m-HfO2, magnesium in an interstitial position (Mg_i), charge state +2, free-carrier scattering neglected, defect concentration 1×10²⁰ cm⁻³, lattice parameters a < b < c
functional: PBEsol (partly with r2SCAN force constants) + T-matrix and Boltzmann transport
remark: the same calculation in r2SCAN missed its lab check on dopants that give free carriers; the defect's scattering is probably a little low; the host's anharmonic force constants fit less well than usual
a-axis phonon thermal conductivity at 300 K: 10.7 W/m-K
lattice contribution to the thermal conductivity along [010] at 300 K: 12.0 W/m-K
κph (⊥ ab, T = 300 K): 9.29 W/m-K

amorphous SiO2 with 1.4 free OH per nm², etch step (*O)3Si(OH) + H2O(g) → (*O)2Si(OH)2 + *OH (H2O breaking the Si-O back bond, with a neighbouring group of the surface as the proton's relay), at the Si that starts bonded to O at 1.62, O at 1.64, O at 1.64 and O at 1.66 Å, whose 1.64 Å bond breaks, 1.45 nm² cell
functional: HSE06-D3(BJ)//r2SCAN+rVV10 with a ωB97M-V cluster correction
remark: not checked against measurements; one patch of a glass that a learned potential made; one site of one small amorphous model; the surface is metastable, as it has a lower form
binding energy of the reactant to the surface (negative if bound): -1.04 eV